Relaxed structures from a DFT study of the reaction N-H* + AlMe2Cl → N-AlMe2* + HCl (first ligand exchange) on β-Si3N4(0001) with 6.0 NH2 and 6.0 NH per nm²

They can include metastable forms, forms that only their symmetry keeps from distorting, and reference structures, such as a clean host or a free molecule. Many lattices were held, and may come from another functional. Learned potentials proposed many of the starting structures, and made any amorphous part.

A slab (1 Al, 2 C, 1 Cl, 51 H, 69 N and 45 Si atoms), relaxed in r2SCAN+rVV10 with the first 60 atoms held:
169
Lattice="13.1581 0 0 -6.5791 11.3953 0 0 0 25" pbc="T T F"
H 10.907 0.976 6
H 6.859 1.361 6
H 1.971 1.461 6
H 4.328 4.775 6
H 0.28 5.159 6
H 8.55 5.26 6
H -2.251 8.573 6
H 6.859 8.958 6
H 1.971 9.058 6
H 4.546 1.866 6.36
H -0.657 2.727 6.36
H 9.269 3.005 6.359
H -2.033 5.664 6.36
H 5.922 6.525 6.36
H 2.689 6.803 6.359
H 4.546 9.463 6.36
H -0.657 10.323 6.36
H -3.89 10.602 6.359
N 8.772 0 7.197
Si 10.487 0.212 7.197
Si 7.731 1.379 7.197
Si 1.52 2.207 7.197
N -0.203 2.392 7.197
N 4.609 2.426 7.197
N 8.752 2.779 7.197
N 2.193 3.798 7.197
Si 3.908 4.011 7.197
Si 1.152 5.177 7.197
Si 8.099 6.006 7.197
N -1.97 6.225 7.197
N 6.376 6.191 7.197
N 2.173 6.577 7.197
N -4.386 7.597 7.197
Si -2.672 7.809 7.197
Si 7.731 8.975 7.197
Si 1.52 9.804 7.197
N -0.203 9.989 7.197
N 4.609 10.023 7.197
N -4.406 10.375 7.197
N 4.386 0 8.649
N 10.985 1.02 8.649
N 1.97 1.372 8.649
N 6.783 1.406 8.649
Si 5.059 1.591 8.649
Si -1.152 2.42 8.649
Si 9.251 3.586 8.649
N -2.193 3.799 8.649
N 4.406 4.818 8.649
N 0.203 5.205 8.649
N 8.549 5.171 8.649
Si -1.52 5.389 8.649
Si 5.427 6.218 8.649
Si 2.672 7.384 8.649
N 4.386 7.597 8.649
N -2.173 8.617 8.649
N 1.97 8.969 8.649
N 6.782 9.003 8.649
Si 5.059 9.188 8.649
Si -1.152 10.017 8.649
Si -3.908 11.183 8.649
N 8.77 0 10.127
Si 10.491 0.205 10.102
Si 7.739 1.393 10.102
Si 1.505 2.207 10.102
N -0.219 2.391 10.093
N 4.619 2.411 10.096
N 8.759 2.794 10.094
N 2.193 3.798 10.129
Si 3.914 3.996 10.101
Si 1.158 5.186 10.1
Si 8.088 6.007 10.102
N -1.961 6.213 10.093
N 6.363 6.19 10.093
N 2.181 6.588 10.09
N -4.384 7.597 10.13
Si -2.664 7.798 10.103
Si 7.74 8.986 10.104
Si 1.505 9.807 10.093
N -0.219 9.985 10.098
N 4.613 10.01 10.101
N -4.398 10.389 10.096
Si 2.676 7.394 11.544
N 1.959 8.972 11.547
N 10.974 1.016 11.551
N 1.956 1.377 11.554
N 6.8 1.418 11.556
Si 5.082 1.587 11.559
Si -1.165 2.41 11.554
Si 9.248 3.603 11.556
N -2.192 3.802 11.643
N 4.409 4.801 11.552
N 0.215 5.224 11.553
N 8.531 5.176 11.555
Si -1.506 5.388 11.555
Si 5.42 6.201 11.551
N 4.391 7.593 11.645
N -2.168 8.598 11.56
N 6.799 9.007 11.562
Si 5.08 9.183 11.557
Si -1.164 10 11.562
Si -3.909 11.201 11.556
N -2.188 11.393 11.652
N -0.154 2.424 12.931
N 4.571 2.454 12.938
N 8.755 2.734 12.939
N 6.423 6.212 12.935
N -2.018 6.253 12.937
N 2.189 6.513 12.934
N 4.573 10.064 12.931
N -4.408 10.33 12.94
Si 10.49 0.244 13.031
Si 7.725 1.377 13.025
Si 1.54 2.209 13.02
Si 3.901 4.02 13.016
Si 1.139 5.151 13.015
Si 8.118 6.002 13.022
Si -2.685 7.823 13.026
Si 7.733 8.964 13.024
Si 1.538 9.846 12.976
N -0.154 10.004 12.953
N 8.781 0.009 13.167
N 2.197 3.799 13.17
N 8.767 7.593 13.177
H 4.162 1.823 13.628
H 9.505 2.688 13.632
H -0.494 3.096 13.621
H -2.429 5.616 13.622
H 2.981 6.387 13.573
H 6.042 6.838 13.641
H -3.653 10.288 13.626
H -0.484 10.704 13.622
H 4.824 9.595 13.794
H 1.709 7.91 14.165
N 10.925 1.131 14.432
N 6.73 1.284 14.418
N 2.11 1.389 14.426
N 4.326 4.939 14.418
N 0.143 5.093 14.418
N 8.678 5.18 14.428
N -2.262 8.728 14.429
H 3.019 8.815 14.377
N 1.997 8.876 14.403
H 11.901 1.372 14.541
H -0.535 5.834 14.536
N 6.754 8.942 14.46
H 1.814 0.435 14.577
H 6.06 2.016 14.599
H 8.381 4.228 14.59
H 5.308 5.102 14.594
H -1.292 8.95 14.602
H 6.413 9.821 14.83
H 7.154 8.409 15.222
H 10.551 0.735 15.29
H 7.166 0.946 15.265
H 2.068 1.929 15.28
H 3.845 4.664 15.265
H 0.648 4.931 15.281
H 8.694 5.72 15.283
H -2.735 8.466 15.283
H -0.521 10.478 16.04
Al 1.73 9.127 16.351
H 2.463 6.649 16.5
H 0.733 6.797 16.842
Cl 3.671 10.077 16.771
C 0.205 10.274 16.834
C 1.71 7.271 17.003
H 0.529 11.247 17.224
H -0.353 9.794 17.648
H 1.915 7.209 18.077

A slab (1 Al, 2 C, 1 Cl, 51 H, 69 N and 45 Si atoms), relaxed in r2SCAN+rVV10 with the first 60 atoms held:
169
Lattice="13.1581 0 0 -6.5791 11.3953 0 0 0 25" pbc="T T F"
H 10.907 0.976 6
H 6.859 1.361 6
H 1.971 1.461 6
H 4.328 4.775 6
H 0.28 5.159 6
H 8.55 5.26 6
H -2.251 8.573 6
H 6.859 8.958 6
H 1.971 9.058 6
H 4.546 1.866 6.36
H -0.657 2.727 6.36
H 9.269 3.005 6.359
H -2.033 5.664 6.36
H 5.922 6.525 6.36
H 2.689 6.803 6.359
H 4.546 9.463 6.36
H -0.657 10.323 6.36
H -3.89 10.602 6.359
N 8.772 0 7.197
Si 10.487 0.212 7.197
Si 7.731 1.379 7.197
Si 1.52 2.207 7.197
N -0.203 2.392 7.197
N 4.609 2.426 7.197
N 8.752 2.779 7.197
N 2.193 3.798 7.197
Si 3.908 4.011 7.197
Si 1.152 5.177 7.197
Si 8.099 6.006 7.197
N -1.97 6.225 7.197
N 6.376 6.191 7.197
N 2.173 6.577 7.197
N -4.386 7.597 7.197
Si -2.672 7.809 7.197
Si 7.731 8.975 7.197
Si 1.52 9.804 7.197
N -0.203 9.989 7.197
N 4.609 10.023 7.197
N -4.406 10.375 7.197
N 4.386 0 8.649
N 10.985 1.02 8.649
N 1.97 1.372 8.649
N 6.783 1.406 8.649
Si 5.059 1.591 8.649
Si -1.152 2.42 8.649
Si 9.251 3.586 8.649
N -2.193 3.799 8.649
N 4.406 4.818 8.649
N 0.203 5.205 8.649
N 8.549 5.171 8.649
Si -1.52 5.389 8.649
Si 5.427 6.218 8.649
Si 2.672 7.384 8.649
N 4.386 7.597 8.649
N -2.173 8.617 8.649
N 1.97 8.969 8.649
N 6.782 9.003 8.649
Si 5.059 9.188 8.649
Si -1.152 10.017 8.649
Si -3.908 11.183 8.649
Si 10.491 0.199 10.093
Si 7.734 1.384 10.101
Si 1.509 2.208 10.1
N -0.217 2.391 10.091
N 4.618 2.414 10.093
N 8.763 2.786 10.1
N 2.194 3.798 10.128
Si 3.915 3.999 10.102
Si 1.163 5.191 10.1
Si 8.086 6.008 10.103
N -1.963 6.214 10.093
N 6.36 6.19 10.096
N 2.183 6.594 10.097
N -4.387 7.597 10.128
Si -2.667 7.8 10.101
Si 7.737 8.987 10.103
Si 1.503 9.803 10.104
N -0.22 9.988 10.093
N 4.623 10.013 10.1
N -4.401 10.388 10.093
N 2.194 11.393 10.126
N 10.981 1.012 11.547
N 6.79 1.396 11.549
Si -1.162 2.416 11.544
Si -1.499 5.39 11.549
N 1.946 1.372 11.553
Si 5.072 1.583 11.553
Si 9.248 3.604 11.553
N -2.19 3.804 11.642
N 4.408 4.805 11.554
N 0.218 5.214 11.551
N 8.541 5.181 11.56
Si 5.411 6.21 11.556
Si 2.664 7.41 11.561
N -2.168 8.598 11.554
N 1.949 8.981 11.559
N 6.799 9.014 11.56
Si 5.082 9.191 11.566
Si -1.165 10.006 11.555
Si -3.915 11.195 11.556
N -2.199 11.393 11.643
N 4.386 7.606 11.657
N -0.159 2.435 12.937
N 4.554 2.454 12.928
N 8.739 2.727 12.93
N 6.416 6.21 12.939
N -2.008 6.255 12.933
N 2.168 6.527 12.936
N -0.166 10.008 12.935
N -4.409 10.321 12.939
Si 10.439 0.212 12.981
Si 7.703 1.366 13.026
Si 1.546 2.207 13.016
Si 3.893 4.029 13.018
Si 1.148 5.166 13.014
Si 8.109 6.019 13.015
Si -2.674 7.828 13.021
Si 7.724 8.957 13.03
Si 1.524 9.796 13.04
N 4.587 10.074 12.956
N 8.758 0.004 13.17
N 2.188 3.799 13.171
N -4.375 7.594 13.17
H 4.137 1.823 13.615
H -0.444 3.188 13.572
H 2.915 6.493 13.63
H 6.089 6.905 13.614
H -3.655 10.289 13.626
H -0.516 10.657 13.64
H -2.313 5.613 13.658
H 4.215 9.443 13.667
H 8.912 3.264 13.775
H 11.993 1.366 14.189
H 10.537 2.041 14.308
N 11.008 1.134 14.406
N 6.714 1.327 14.423
N 2.099 1.375 14.419
N 4.318 4.931 14.423
N 0.14 5.079 14.42
N -2.239 8.715 14.431
N 6.743 8.836 14.432
N 2.052 8.989 14.439
H 1.787 0.421 14.545
H 6.006 2.039 14.53
N 8.578 5.16 14.464
H 5.284 5.191 14.561
H -0.457 5.873 14.61
H 1.824 8.027 14.624
H -1.266 8.918 14.607
H 6.062 9.536 14.689
H 7.873 4.542 14.85
H 8.893 5.775 15.205
H 2.419 9.483 15.24
H 7.184 1.12 15.294
H 1.996 1.9 15.279
H 3.881 4.634 15.285
H 0.63 4.792 15.258
H -2.737 8.483 15.28
H 7.205 8.485 15.261
Al 10.896 0.811 16.357
H 8.772 2.335 16.416
H -0.569 2.746 16.622
Cl 4.467 10.043 16.608
H 0.257 1.185 16.71
H 8.366 0.661 16.842
C 9.128 1.442 16.947
C -0.649 1.722 17.013
H 9.147 1.703 18.011
H -0.623 1.795 18.106

A slab (1 Al, 2 C, 1 Cl, 51 H, 69 N and 45 Si atoms), relaxed in r2SCAN+rVV10 with the first 60 atoms held:
169
Lattice="13.1581 0 0 -6.5791 11.3953 0 0 0 25" pbc="T T F"
H 10.907 0.976 6
H 6.859 1.361 6
H 1.971 1.461 6
H 4.328 4.775 6
H 0.28 5.159 6
H 8.55 5.26 6
H -2.251 8.573 6
H 6.859 8.958 6
H 1.971 9.058 6
H 4.546 1.866 6.36
H -0.657 2.727 6.36
H 9.269 3.005 6.359
H -2.033 5.664 6.36
H 5.922 6.525 6.36
H 2.689 6.803 6.359
H 4.546 9.463 6.36
H -0.657 10.323 6.36
H -3.89 10.602 6.359
N 8.772 0 7.197
Si 10.487 0.212 7.197
Si 7.731 1.379 7.197
Si 1.52 2.207 7.197
N -0.203 2.392 7.197
N 4.609 2.426 7.197
N 8.752 2.779 7.197
N 2.193 3.798 7.197
Si 3.908 4.011 7.197
Si 1.152 5.177 7.197
Si 8.099 6.006 7.197
N -1.97 6.225 7.197
N 6.376 6.191 7.197
N 2.173 6.577 7.197
N -4.386 7.597 7.197
Si -2.672 7.809 7.197
Si 7.731 8.975 7.197
Si 1.52 9.804 7.197
N -0.203 9.989 7.197
N 4.609 10.023 7.197
N -4.406 10.375 7.197
N 4.386 0 8.649
N 10.985 1.02 8.649
N 1.97 1.372 8.649
N 6.783 1.406 8.649
Si 5.059 1.591 8.649
Si -1.152 2.42 8.649
Si 9.251 3.586 8.649
N -2.193 3.799 8.649
N 4.406 4.818 8.649
N 0.203 5.205 8.649
N 8.549 5.171 8.649
Si -1.52 5.389 8.649
Si 5.427 6.218 8.649
Si 2.672 7.384 8.649
N 4.386 7.597 8.649
N -2.173 8.617 8.649
N 1.97 8.969 8.649
N 6.782 9.003 8.649
Si 5.059 9.188 8.649
Si -1.152 10.017 8.649
Si -3.908 11.183 8.649
Si 10.492 0.199 10.094
Si 7.735 1.383 10.101
Si 1.51 2.208 10.099
N -0.217 2.392 10.09
N 4.619 2.414 10.094
N 8.761 2.787 10.101
N 2.194 3.799 10.129
Si 3.916 3.999 10.102
Si 1.163 5.191 10.1
Si 8.085 6.008 10.103
N -1.964 6.213 10.093
N 6.36 6.191 10.096
N 2.183 6.594 10.096
N -4.388 7.597 10.128
Si -2.668 7.799 10.101
Si 7.737 8.987 10.104
Si 1.504 9.803 10.103
N -0.22 9.987 10.092
N 4.623 10.013 10.1
N -4.401 10.388 10.093
N 2.195 11.393 10.125
N 10.984 1.012 11.549
N 6.792 1.393 11.549
Si -1.161 2.418 11.543
N 1.949 1.372 11.55
Si 5.075 1.583 11.555
Si 9.243 3.604 11.557
N -2.193 3.803 11.647
N 4.409 4.806 11.554
N 0.216 5.214 11.551
N 8.54 5.183 11.562
Si -1.501 5.39 11.55
Si 5.412 6.21 11.556
Si 2.665 7.41 11.56
N -2.169 8.598 11.553
N 1.952 8.981 11.556
N 6.798 9.016 11.562
Si 5.081 9.19 11.566
Si -1.165 10.005 11.553
Si -3.914 11.194 11.555
N -2.197 11.393 11.644
N 4.386 7.606 11.656
N -0.151 2.44 12.933
N 4.563 2.456 12.931
N 8.723 2.729 12.934
N 6.416 6.21 12.94
N -2.01 6.255 12.934
N 2.168 6.527 12.933
N -0.164 10.005 12.931
N -4.407 10.321 12.938
Si 10.444 0.212 12.985
Si 7.701 1.358 13.027
Si 1.553 2.208 13.013
Si 3.899 4.03 13.019
Si 1.15 5.165 13.012
Si 8.108 6.02 13.019
Si -2.676 7.829 13.021
Si 7.722 8.96 13.033
Si 1.526 9.792 13.037
N 4.585 10.071 12.958
N 8.761 0.001 13.174
N 2.193 3.8 13.168
N -4.378 7.597 13.175
H 4.147 1.827 13.619
H -0.433 3.197 13.564
H 2.913 6.498 13.63
H 6.084 6.899 13.619
H -3.652 10.287 13.624
H -0.518 10.653 13.634
H -2.332 5.613 13.652
H 4.201 9.439 13.662
H 8.931 3.243 13.785
H 12.008 1.391 14.133
H 10.547 2.047 14.301
N 11.033 1.147 14.391
N 6.712 1.291 14.424
N 2.111 1.373 14.411
N 4.32 4.932 14.426
N 0.142 5.075 14.417
N -2.238 8.717 14.43
N 6.739 8.848 14.438
N 2.051 8.98 14.433
H 1.799 0.417 14.522
N 8.592 5.168 14.464
H 6.013 2.001 14.588
H 5.287 5.181 14.572
H -0.468 5.861 14.599
H 1.805 8.023 14.62
H -1.263 8.914 14.604
H 6.053 9.549 14.681
H 7.918 4.516 14.852
H 8.894 5.784 15.209
H 2.404 9.477 15.239
H 7.136 0.953 15.276
H 1.978 1.884 15.276
H 3.874 4.635 15.284
H 0.632 4.799 15.259
H -2.733 8.481 15.279
H 7.199 8.505 15.27
H 8.632 1.946 16.207
Al 11.006 0.881 16.352
H -0.142 2.495 16.494
Cl 4.269 10.119 16.647
H 0.417 0.825 16.685
C -0.39 1.521 16.941
C 9.436 1.903 16.951
H 9.718 2.944 17.159
H 8.993 1.51 17.873
H -0.357 1.657 18.028

A slab (1 Al, 2 C, 1 Cl, 51 H, 69 N and 45 Si atoms), relaxed in r2SCAN+rVV10 with the first 60 atoms held:
169
Lattice="13.1581 0 0 -6.5791 11.3953 0 0 0 25" pbc="T T F"
H 10.907 0.976 6
H 6.859 1.361 6
H 1.971 1.461 6
H 4.328 4.775 6
H 0.28 5.159 6
H 8.55 5.26 6
H -2.251 8.573 6
H 6.859 8.958 6
H 1.971 9.058 6
H 4.546 1.866 6.36
H -0.657 2.727 6.36
H 9.268 3.005 6.359
H -2.033 5.664 6.36
H 5.922 6.525 6.36
H 2.69 6.803 6.359
H 4.546 9.463 6.36
H -0.657 10.323 6.36
H -3.89 10.602 6.359
N 8.772 0 7.197
Si 10.487 0.212 7.197
Si 7.731 1.378 7.197
Si 1.52 2.207 7.197
N -0.203 2.392 7.197
N 4.609 2.426 7.197
N 8.752 2.779 7.197
N 2.193 3.798 7.197
Si 3.908 4.011 7.197
Si 1.152 5.177 7.197
Si 8.099 6.006 7.197
N -1.97 6.225 7.197
N 6.376 6.19 7.197
N 2.173 6.577 7.197
N -4.386 7.597 7.197
Si -2.672 7.809 7.197
Si 7.731 8.975 7.197
Si 1.52 9.804 7.197
N -0.203 9.989 7.197
N 4.609 10.023 7.197
N -4.406 10.375 7.197
N 4.386 0 8.649
N 10.985 1.02 8.649
N 1.97 1.372 8.649
N 6.782 1.406 8.649
Si 5.059 1.591 8.649
Si -1.152 2.42 8.649
Si 9.251 3.586 8.649
N -2.193 3.798 8.649
N 4.406 4.818 8.649
N 0.203 5.205 8.649
N 8.549 5.171 8.649
Si -1.52 5.39 8.649
Si 5.427 6.218 8.649
Si 2.672 7.384 8.649
N 4.386 7.597 8.649
N -2.173 8.617 8.649
N 1.97 8.969 8.649
N 6.782 9.003 8.649
Si 5.059 9.188 8.649
Si -1.152 10.017 8.649
Si -3.908 11.183 8.649
N 8.77 0 10.12
Si 10.49 0.207 10.101
Si 7.738 1.393 10.102
Si 1.505 2.207 10.102
N -0.218 2.394 10.093
N 4.617 2.41 10.096
N 8.759 2.794 10.095
N 2.192 3.798 10.129
Si 3.913 3.995 10.101
Si 1.157 5.186 10.102
Si 8.088 6.007 10.102
N -1.961 6.213 10.094
N 6.362 6.189 10.093
N 2.18 6.588 10.091
N -4.384 7.597 10.129
Si -2.663 7.798 10.102
Si 7.74 8.986 10.103
Si 1.506 9.807 10.093
N -0.219 9.984 10.099
N 4.611 10.01 10.1
N -4.399 10.39 10.096
N 10.976 1.018 11.547
Si 5.417 6.199 11.55
Si 2.675 7.395 11.544
N 1.962 8.973 11.547
N 1.957 1.378 11.556
N 6.799 1.419 11.556
Si 5.082 1.586 11.559
Si -1.165 2.411 11.554
Si 9.246 3.603 11.559
N -2.193 3.803 11.647
N 4.407 4.799 11.553
N 0.215 5.227 11.557
N 8.528 5.175 11.556
Si -1.506 5.389 11.558
N 4.39 7.59 11.641
N -2.169 8.598 11.558
N 6.798 9.005 11.56
Si 5.078 9.181 11.552
Si -1.161 9.999 11.565
Si -3.908 11.202 11.557
N -2.187 11.392 11.655
N -0.154 2.421 12.931
N 4.574 2.453 12.94
N 8.748 2.738 12.944
N 6.419 6.211 12.934
N -2.018 6.255 12.94
N 2.19 6.521 12.941
N 4.577 10.06 12.929
N -4.408 10.331 12.94
Si 10.495 0.241 13.025
Si 7.723 1.374 13.027
Si 1.54 2.211 13.02
Si 3.902 4.018 13.018
Si 1.141 5.158 13.02
Si 8.115 6 13.023
Si -2.689 7.824 13.022
Si 7.736 8.963 13.018
Si 1.543 9.851 12.976
N -0.15 9.999 12.957
N 8.788 0.013 13.138
N 2.196 3.803 13.175
N 8.763 7.59 13.172
H 4.168 1.822 13.632
H 9.499 2.693 13.634
H -0.502 3.084 13.626
H -2.433 5.619 13.623
H 2.988 6.389 13.572
H -3.644 10.268 13.617
H -0.476 10.699 13.63
H 6.02 6.806 13.654
H 4.943 9.634 13.775
H 1.782 7.938 14.195
H 3.071 8.883 14.339
N 10.931 1.103 14.436
N 6.741 1.248 14.429
N 2.111 1.392 14.425
N 4.33 4.937 14.419
N 0.147 5.104 14.424
N 8.67 5.184 14.433
N -2.278 8.747 14.414
N 2.049 8.915 14.414
N 6.758 8.977 14.463
H 1.846 0.428 14.565
H 11.897 1.347 14.594
H 6.074 1.981 14.622
H 8.377 4.232 14.6
H 5.313 5.081 14.605
H -0.531 5.843 14.555
H -1.305 8.956 14.581
H 6.548 9.891 14.849
H 7.129 8.399 15.208
H 10.447 0.824 15.284
H 7.233 0.948 15.266
H 2.074 1.921 15.285
H 3.841 4.67 15.264
H 0.629 4.891 15.288
H 8.695 5.726 15.286
H -2.722 8.451 15.274
Al 1.811 9.119 16.375
H -0.423 7.783 16.495
H 4.235 8.222 16.597
H 3.083 6.894 16.677
H -0.744 9.52 16.652
Cl 2.277 11.214 16.821
C -0.035 8.724 16.906
C 3.253 7.932 16.996
H -0.066 8.622 17.998
H 3.349 7.916 18.087

A slab (1 Al, 2 C, 1 Cl, 51 H, 69 N and 45 Si atoms), relaxed in r2SCAN+rVV10 with the first 60 atoms held:
169
Lattice="13.1581 0 0 -6.5791 11.3953 0 0 0 25" pbc="T T F"
H 10.907 0.976 6
H 6.859 1.361 6
H 1.971 1.461 6
H 4.328 4.775 6
H 0.28 5.159 6
H 8.55 5.26 6
H -2.251 8.573 6
H 6.859 8.958 6
H 1.971 9.058 6
H 4.546 1.866 6.36
H -0.657 2.727 6.36
H 9.269 3.005 6.359
H -2.033 5.664 6.36
H 5.922 6.525 6.36
H 2.689 6.803 6.359
H 4.546 9.463 6.36
H -0.657 10.323 6.36
H -3.89 10.602 6.359
N 8.772 0 7.197
Si 10.487 0.212 7.197
Si 7.731 1.379 7.197
Si 1.52 2.207 7.197
N -0.203 2.392 7.197
N 4.609 2.426 7.197
N 8.752 2.779 7.197
N 2.193 3.798 7.197
Si 3.908 4.011 7.197
Si 1.152 5.177 7.197
Si 8.099 6.006 7.197
N -1.97 6.225 7.197
N 6.376 6.191 7.197
N 2.173 6.577 7.197
N -4.386 7.597 7.197
Si -2.672 7.809 7.197
Si 7.731 8.975 7.197
Si 1.52 9.804 7.197
N -0.203 9.989 7.197
N 4.609 10.023 7.197
N -4.406 10.375 7.197
N 4.386 0 8.649
N 10.985 1.02 8.649
N 1.97 1.372 8.649
N 6.783 1.406 8.649
Si 5.059 1.591 8.649
Si -1.152 2.42 8.649
Si 9.251 3.586 8.649
N -2.193 3.799 8.649
N 4.406 4.818 8.649
N 0.203 5.205 8.649
N 8.549 5.171 8.649
Si -1.52 5.389 8.649
Si 5.427 6.218 8.649
Si 2.672 7.384 8.649
N 4.386 7.597 8.649
N -2.173 8.617 8.649
N 1.97 8.969 8.649
N 6.782 9.003 8.649
Si 5.059 9.188 8.649
Si -1.152 10.017 8.649
Si -3.908 11.183 8.649
N 8.771 0 10.13
Si 10.493 0.197 10.1
Si 7.736 1.388 10.101
Si 1.509 2.208 10.102
N -0.217 2.39 10.093
N 4.618 2.414 10.094
N 8.759 2.79 10.091
N 2.195 3.798 10.128
Si 3.915 3.999 10.102
Si 1.161 5.187 10.103
Si 8.085 6.009 10.093
N -1.969 6.211 10.099
N 6.36 6.186 10.099
N 2.181 6.591 10.096
N 8.77 7.597 10.121
Si -2.668 7.804 10.101
Si 7.739 8.99 10.102
Si 1.506 9.804 10.102
N -0.218 9.991 10.093
N 4.618 10.007 10.096
N -4.399 10.392 10.095
Si -1.161 2.4 11.55
Si 9.254 3.597 11.544
N 8.541 5.175 11.547
N -2.181 8.614 11.547
N 4.386 0.005 11.646
N 10.988 1 11.553
N 1.948 1.377 11.556
N 6.795 1.429 11.557
Si 5.073 1.591 11.558
N -2.189 3.792 11.639
N 4.409 4.8 11.557
N 0.218 5.207 11.559
Si -1.502 5.381 11.551
Si 5.418 6.2 11.565
Si 2.672 7.404 11.555
N 1.957 8.976 11.555
N 6.799 9.016 11.556
Si 5.082 9.183 11.559
Si -1.165 10.009 11.554
Si -3.912 11.199 11.559
N 4.393 7.594 11.654
N -0.16 2.414 12.935
N 4.559 2.457 12.939
N 8.77 2.723 12.94
N -2.003 6.26 12.929
N 2.171 6.533 12.938
N -0.154 10.02 12.931
N 4.573 10.05 12.94
N -4.409 10.334 12.944
Si 10.481 0.22 13.018
Si 7.721 1.36 13.019
Si 1.535 2.203 13.023
Si 3.889 4.027 13.021
Si 1.156 5.166 13.016
Si 8.121 6.051 12.977
N 6.429 6.199 12.956
Si -2.663 7.837 13.026
Si 7.723 8.97 13.027
Si 1.54 9.808 13.019
N -4.371 7.609 13.139
N 8.775 0.004 13.174
N 2.183 3.793 13.172
H 4.142 1.82 13.62
H 9.568 2.591 13.57
H 2.934 6.471 13.616
H 6.102 6.898 13.63
H 4.167 9.418 13.632
H -3.657 10.289 13.634
H -0.5 10.683 13.625
H -0.555 3.018 13.651
H -1.645 5.828 13.775
H 8.349 4.139 14.202
N 10.907 1.139 14.418
N 6.728 1.311 14.425
N 2.096 1.387 14.431
N 4.3 4.95 14.412
N 8.619 5.115 14.419
H 9.642 5.077 14.351
N -2.226 8.701 14.434
N 6.739 8.845 14.428
N 2.11 8.988 14.424
H 6.045 2.047 14.547
N 0.181 5.177 14.463
H 1.802 0.435 14.599
H 11.889 1.293 14.603
H 5.273 5.157 14.583
H 1.842 8.025 14.565
H -1.26 8.947 14.587
H 6.071 9.578 14.618
H -0.041 6.091 14.845
H 0.571 4.613 15.208
H 10.42 0.871 15.264
H 7.215 1.118 15.291
H 2.13 1.929 15.283
H 3.852 4.659 15.272
H -2.706 8.421 15.284
H 7.232 8.55 15.267
H 2.075 9.517 15.284
Al 8.371 5.331 16.38
H 6.126 4.013 16.527
H -2.378 4.39 16.608
H 5.816 5.755 16.649
H 9.599 3.091 16.733
Cl 8.854 7.424 16.82
C 6.522 4.96 16.915
C 9.795 4.133 17.02
H 6.496 4.883 18.009
H 9.896 4.146 18.11
